ordered Sc0.5Ga0.5N [R3m] by PET-OMat-S (machine-learned potential) → mean lattice thermal conductivity at 300 K 48.62 W/(m K), lattice thermal conductivity across the c axis at 300 K 54.84 W/(m K), lattice thermal conductivity along the c axis at 300 K 36.16 W/(m K), mean lattice thermal conductivity at 300 K with a single isotope of each element 50.15 W/(m K)